Computed values

HfZr2O [C2]; BLYP (remark: doubtful: it includes the strain energy of another functional's geometry); energy relative to the composition-weighted average of Zr3O and Hf3O in their P6322 forms: 4.159 meV per atom